Computed values

hydrogen-passivated Ge(100)-2×1 surface with one hydrogen atom on each dimer atom, etch step (*Ge)2(*GeH)GeH + H2O(g) + NH3(g) → (*Ge)2(*GeH)Ge(OH) + H2(g) + NH3(g) (H2O replacing H, with NH3 as the proton's relay), simulation cell of 1.28 nm²
functional: HSE06-D3(BJ)//r²SCAN+rVV10
remark: not checked against measurements
energy change on co-adsorbing the two unreacted molecules (negative means bound): -0.68 eV
ΔE (separated reactants → separated products): 0.12 eV
ΔE (separated reactants → adsorbed products): -0.35 eV
ΔE for desorbing both volatile reaction products: 0.48 eV

polar dissociation of an isolated CoFCl molecule to CoCl⁺ and F⁻ by electron impact
functional: r²SCAN-D4//ωB97X-D3(BJ)
remark: not checked against measurements
E_th (thermochemical, 0 K): 10.48 eV

C* on Rh(111) with 6.0 pre-adsorbed I* per nm², in-plane cell area 1.01 nm²
functional: rev-vdW-DF2
remark: this method missed its lab check on clean surfaces
formation energy ΔE_f with respect to gaseous CH4 and H2: 2.12 eV
change in adsorption energy relative to the clean surface (positive = weaker binding): 0.72 eV

O_i point defect near the interface of a-SiO2 on a-InGaZnO4, d = 3.0 Å from interface 2 into a-InGaZnO4, first shell: 1 In / 1 O (charge +1), 3 In (charge -2)
functional: r²SCAN
remark: one site in one model; one charge is only metastable; the glass itself may hold the carrier; includes a wider rearrangement of the stack; the same calculation in HSE06 missed its lab check
trap energy E_T − E_V for the 0/-1 transition, with respect to the a-InGaZnO4 valence band: 1.98 eV

4H-CSi, Be_C center, k configuration on the C sublattice, M(q = +3) = 1 μ_B, M(q = +2) = 0 μ_B
functional: DD-r²SCAN
remark: it has rearranged away from the named sites; a lower electronic state was found; such values missed their lab check
spectral width of the emission at T = 0 K (e⁻ capture, initial q = +3): 0.41 eV

H_i in a-In-Zn-O (In:Zn = 5:1), number of atoms: 174, sample index: 7
functional: r²SCAN
remark: a learned potential made the glass; not checked against measurements
mean energy over all O sites relative to the most stable form found, charge +1: 0.67 eV
energy standard deviation across all O sites, charge +1: 0.38 eV

CCHC(C)CHCHCC* on CO-precovered Ru(0001), 3.9 CO nm⁻², in-plane cell area 1.02 nm²
functional: RPBE//rev-vdW-DF2
remark: the same calculation in rev-vdW-DF2 missed its lab check on clean surfaces
formation energy ΔE_f with respect to gaseous CH4 and H2: 11.54 eV
change in adsorption energy relative to the clean surface (positive = weaker binding): 0.43 eV

Al [Fm-3m], W_Al at the ISF on the (111) plane
functional: r²SCAN (VASP)
remark: a relaxation didn't converge
net atomic charge of W from Bader analysis, site nearest the fault plane: -3.5 e
distance from W on the site closest to the fault plane to its nearest Al neighbor: 2.780 angstrom
off-site shift Δr(W) at the site closest to the fault: 0.03 angstrom
Bader charge of W far from the fault: -3.7 e
minimum W–Al distance far from the fault plane: 2.773 angstrom
distance of the W atom from its ideal site in the bulk-like region far from the fault: 0.00 angstrom